Computed values

Formula & Case & Theory & Remark & Electron affinity χ [eV] \\
\hline
BiSb3Se2Te4 & sheet, uniaxial strain of +0.8% in the sheet plane, transverse to the shortest primitive vector & DFT (PBE) & - & 4.35 \\
Pb3SO6 & sheet & PBE0@PBE & - & 2.63 \\
PtTe2 & sheet & DFT-LDA & - & 4.27 \\
SnMgO2 & sheet & PBE0@PBE & - & 2.33 \\
Hf2TiS5Se & sheet & DFT (PBE) & - & 5.51 \\
BiSbSe2Te & sheet, uniaxial strain of +2% parallel to the shortest primitive vector & HSE06 hybrid DFT & doubtful & 4.74 \\
Sb2Se3 & sheet & DFT-LDA & - & 4.94 \\
AgBiCl4 & sheet, uniaxially strained by +4% along a shortest lattice vector, transverse dimensions unchanged & HSE06@PBE & - & 4.52 \\
ZrSe2 & sheet & r2SCAN meta-GGA & - & 5.12 \\
Sb2SeTe2 & sheet, uniaxial strain of -0.75% parallel to the shortest primitive vector & DFT (PBEsol) & doubtful & 4.11 \\
CrCl3 & sheet & r2SCAN meta-GGA & - & 5.00 \\
MnBiSbSe4 & sheet & DFT (PBE) & - & 4.67 \\